Sc8PtCu2 [C2/m]; r2SCAN; ρλ along the worst axis: 63.9 ×10⁻¹⁶ Ω m²
Pd8Al2Te [C2/m]; r2SCAN; ρλ along the worst axis: 18.7 ×10⁻¹⁶ Ω m²
Rh7Sn3 [C2/m]; r2SCAN; ρλ along the worst axis: 26.4 ×10⁻¹⁶ Ω m²
La4RhGa3 [Pmm2]; r2SCAN; ρλ along the worst axis: 36.7 ×10⁻¹⁶ Ω m²; transport spin polarization: -7 %
NbAuGa2 [P4/mmm]; r2SCAN; ρλ along the worst axis: 19.0 ×10⁻¹⁶ Ω m²
Zr2Pd2Cu [P4/mbm]; r2SCAN; ρλ along the worst axis: 14.1 ×10⁻¹⁶ Ω m²
Cu3Sn4 [R-3m]; r2SCAN; ρλ along the worst axis: 11.7 ×10⁻¹⁶ Ω m²
LaCuSi2 [Cmcm]; r2SCAN; ρλ along the worst axis: 27.4 ×10⁻¹⁶ Ω m²
Ba5Ga2Bi5 [C2/m]; r²SCAN+rVV10; ρλ along the worst axis: 94.0 ×10⁻¹⁶ Ω m²
Ca2MgAu9Zn2 [C222]; r2SCAN; ρλ along the worst axis: 19.9 ×10⁻¹⁶ Ω m²
Zr6VAs2 [P-62m]; r2SCAN; ρλ along the worst axis: 30.9 ×10⁻¹⁶ Ω m²
Hf4SnC3 [P63/mmc]; r2SCAN; ρλ along the worst axis: 19.2 ×10⁻¹⁶ Ω m²
Ca4AgAuN [Cmcm]; r2SCAN; ρλ along the worst axis: 43.7 ×10⁻¹⁶ Ω m²
La2Pd2Zn [P4/mbm]; r2SCAN; ρλ along the worst axis: 21.2 ×10⁻¹⁶ Ω m²
Sr2NiIr3Sb4 [P-4m2]; r2SCAN; ρλ along the worst axis: 50.4 ×10⁻¹⁶ Ω m²
Sc6GaBi2 [P-62m]; r2SCAN; ρλ along the worst axis: 64.8 ×10⁻¹⁶ Ω m²; transport spin polarization: -17 %
RhIn5 [Pmma]; r2SCAN; ρλ along the worst axis: 27.8 ×10⁻¹⁶ Ω m²
Ti2VRu3 [P4/mmm]; r2SCAN; ρλ along the worst axis: 34.2 ×10⁻¹⁶ Ω m²
Hf3NbMn4 [Pmmm]; r2SCAN; ρλ along the worst axis: 15.0 ×10⁻¹⁶ Ω m²; transport spin polarization: 20 %
La2Fe2Ga [Immm]; r2SCAN; ρλ along the worst axis: 41.1 ×10⁻¹⁶ Ω m²
ε-Fe2N [P-31m]; r2SCAN; ρλ along the worst axis: 19.9 ×10⁻¹⁶ Ω m²; transport spin polarization: -23 %
CrRu5Al4 [P4/mmm]; r2SCAN; ρλ along the worst axis: 54.1 ×10⁻¹⁶ Ω m²
Ba5SbP2 [I4/mcm]; r²SCAN+rVV10; ρλ along the worst axis: 523 ×10⁻¹⁶ Ω m²; transport spin polarization: 89 %
CrFeGe2 [P21]; r2SCAN; ρλ along the worst axis: 39.2 ×10⁻¹⁶ Ω m²; transport spin polarization: -87 %
Ti2NiAl [I4/mmm]; r2SCAN; ρλ along the worst axis: 29.6 ×10⁻¹⁶ Ω m²
Sr2ScPt4Sn3 [P-4m2]; r2SCAN; ρλ along the worst axis: 52.1 ×10⁻¹⁶ Ω m²
ScTe5 [Cm]; r²SCAN+rVV10; ρλ along the worst axis: 226 ×10⁻¹⁶ Ω m²
Li8HgGa2 [R-3m]; r2SCAN; ρλ along the worst axis: 12.4 ×10⁻¹⁶ Ω m²
Sr2AgSi3 [Fddd]; r2SCAN; ρλ along the worst axis: 178 ×10⁻¹⁶ Ω m²
ScHfRu2 [P4/mmm]; r2SCAN; ρλ along the worst axis: 11.4 ×10⁻¹⁶ Ω m²
Ba2NiSi3 [Fmmm]; r2SCAN; ρλ along the worst axis: 64.5 ×10⁻¹⁶ Ω m²
BaAgSn2S4 [Cmcm]; r²SCAN+rVV10; ρλ along the worst axis: 62.4 ×10⁻¹⁶ Ω m²